Calculated properties

BaLa$_2$Sc$_2$Si$_2$S [P4/mmm] by r²SCAN -> maximum atomic magnetic moment μ$_{max}$ 0.27 μB, saturation magnetization 0.10 T, magnitude of the spin polarisation P at the Fermi energy 76 %
Zr3Nb2Ge3 [P63/mcm], interstitial He by r²SCAN -> binding energy of a single interstitial He atom -2.12 eV, volume occupied by a single inserted He atom 4.5 Å³, change in total magnetic moment of the cell on adding one He atom 0.00 μB
Y-Fe-Sn compound YFe$_5$Sn [P4/nmm] by r²SCAN (remark: the magnetic order is undecided) -> total magnetic moment per atom 0.00 μB per atom
MgSc4Al6O16 [C2] by r²SCAN -> formation enthalpy -3.38 eV per atom
InVTe$_2$O$_8$ [P2$_1$/c] by HSE06 -> calculated bandgap 4.08 eV
MnNi3 [P63/mmc] by r²SCAN -> average vacancy-set energy 1.79 eV
thallium magnesium beryllium sulfide TlMg$_7$Be$_8$S$_{16}$ [P$\bar{4}$] by r2SCANh -> average volume per atom 18.5 Å³ per atom
Mn-Au-Sn compound MnAuSn [F$\bar{4}$3m], (111) surface plane by r²SCAN -> surface energy per unit area 1.00 J m⁻²